DFT results

Compound	System	Theory	Mean NN distance [Å]	Vertical height h between the lowest and highest atoms [Å]	Unit-cell edge length a [Å]	b lattice parameter [Å]	Mean nearest-neighbour (NN) distance of selenium for a coordination number of 3 [Å]	Mean nearest-neighbour (NN) distance of sulfur for a coordination number of 3 [Å]
Sb3GaSe3STe2	freestanding sheet	DFT (PBEsol)	2.705	6.586	3.974	7.044	2.770	2.705